{"compound": "Ca2CrSbO6", "space_group": "P21/c, #14", "method": "r²SCAN+U", "1D u_rms(Ca) at 0 K [Å]": 0.047, "1D u_rms(Cr) at 0 K [Å]": 0.035, "1D u_rms(Sb) at 0 K [Å]": 0.027, "1D u_rms(O) at 0 K [Å]": 0.055}
{"compound": "olivine-type CaYGaO4", "space_group": "Pnma", "method": "r²SCAN", "1D u_rms(Ca) at 0 K [Å]": 0.046, "1D u_rms(Y) at 0 K [Å]": 0.035, "1D u_rms(Ga) at 0 K [Å]": 0.037, "1D u_rms(O) at 0 K [Å]": 0.055}
{"compound": "BaLa2WO7", "space_group": "P21/c, #14", "method": "r²SCAN", "1D u_rms(Ba) at 0 K [Å]": 0.038, "1D u_rms(La) at 0 K [Å]": 0.033, "1D u_rms(W) at 0 K [Å]": 0.028, "1D u_rms(O) at 0 K [Å]": 0.059}
{"compound": "paralaurionite (Pb(OH)Cl)", "method": "r²SCAN+rVV10", "1D u_rms(Pb) at 0 K [Å]": 0.039, "1D u_rms(O) at 0 K [Å]": 0.065, "1D u_rms(H) at 0 K [Å]": 0.151, "1D u_rms(Cl) at 0 K [Å]": 0.067}
{"compound": "NbS2Br2", "space_group": "C2/m", "method": "r²SCAN+rVV10", "1D u_rms(Nb) at 0 K [Å]": 0.036, "1D u_rms(S) at 0 K [Å]": 0.054, "1D u_rms(Br) at 0 K [Å]": 0.045}
{"compound": "D019 MoCo3", "method": "r²SCAN", "1D u_rms(Mo) at 0 K [Å]": 0.032, "1D u_rms(Co) at 0 K [Å]": 0.038}
{"compound": "CuMn(PO4)2", "space_group": "P21/m", "method": "r²SCAN+U", "1D u_rms(Cu) at 0 K [Å]": 0.041, "1D u_rms(Mn) at 0 K [Å]": 0.044, "1D u_rms(P) at 0 K [Å]": 0.041, "1D u_rms(O) at 0 K [Å]": 0.059}
{"compound": "Ac2BiIrO8", "space_group": "P-1, #2", "method": "r²SCAN", "1D u_rms(Bi) at 0 K [Å]": 0.028, "1D u_rms(Ac) at 0 K [Å]": 0.030, "1D u_rms(Ir) at 0 K [Å]": 0.027, "1D u_rms(O) at 0 K [Å]": 0.058}